{"compound": "TiMo5Al2", "space_group": "P-4m2", "system": "neutral Al-on-Ti antisite, 32-atom cell, from the pure elements", "method": "DFT-r2SCAN", "formation enthalpy [eV]": 1.02}